According to RPBE//rev-vdW-DF2, the reaction SiH2Cl2* → SiH2Cl* + Cl* on Co/Si-terminated CoSi2(110) (remark: not checked against measurements) has a reaction energy for separately adsorbed reactants and products of -0.64 eV.
According to r2SCAN+rVV10, the reaction Si-O + HF → Si-F + H-O of one molecule with one Si-O bond in amorphous CaMgSi2O6 (lowest found in a search over such bonds) (remark: this method missed its lab check on reaction energies; a learned potential made the glass; the search is unsure in glasses with a metal) has a reaction energy ΔE referenced to the isolated molecule and the bare glass, negative if favorable of -1.44 eV.
According to rev-vdW-DF2, CH2C* + O* -> CHC* + OH* on Ir (100) (remark: not checked against measurements) has a reaction energy for separately adsorbed reactants and products of -0.36 eV.
At the optB88-vdW//rev-vdW-DF2 level, the loss of one H atom from adsorbed Rh(CH2CHCH2)3 to the Rh(100) surface, leaving Rh(CH2CHCH2)2(CH2CHCH)* and H* (remark: this method puts whole depositions too far uphill; a bond is so stretched that an adsorbate may be little more than its pieces) shows a reaction energy for separately adsorbed reactants and products of -0.44 eV.
According to optB88-vdW//rev-vdW-DF2, the splitting of surface-bound AlH2(Me-amd) into AlH2 and Me-amd adsorbates on the (111) face of copper (Me-amd: N,N'-dimethylacetamidinate) (remark: this method puts whole depositions too far uphill) has a reaction energy for separately adsorbed reactants and products of 0.63 eV.
According to ωB97M-V//r2SCAN+rVV10, the etch step *Ga + *OH + HF(g) + HF(g) → *Ga-F + HF(g) + H2O(g) (HF turning OH into H2O, with a second HF as the proton's relay) on GaN(0001) (0.75 ML OH + 0.25 ML H2O, occupying all Ga top sites) (1.05 nm² surface cell) (remark: not checked against measurements; the polar slab has an unscreened field; the surface is metastable, as it has a lower form) has a reaction energy from the separated reactants to the separated products of -0.24 eV, an energy of the separated products relative to the separated reactants, at the most favourable site found of -0.31 eV, a reaction energy from the separated reactants to the adsorbed products, before desorption of -1.15 eV and a ΔE_des for both gaseous products of 0.90 eV.
According to optB88-vdW//rev-vdW-DF2, the reaction AlH(EtCp)* → AlH* + (EtCp)* on Al-terminated NiAl(100) (remark: this method puts whole depositions too far uphill; an adsorbate's ring lies on the surface, and has nearly left its metal) has a reaction energy for separately adsorbed reactants and products of -0.77 eV.
According to r2SCAN+rVV10//rev-vdW-DF2, dissociation of adsorbed AlCl2F into AlCl2* and F* on Al-terminated Ni2Al3(10-11) (remark: this method puts whole depositions too far uphill) has a reaction energy for separately adsorbed reactants and products of 0.46 eV.